| formula | space group | method | remark | energy of mixing ΔE_mix (reference states: BiSI and BiSeI, both in space group Pnma) [meV atom⁻¹] |
|---|---|---|---|---|
| Bi4Se3SI4 | Pm | r2SCAN | doubtful: the cell and its end members may not have kept one structure | 1.474 |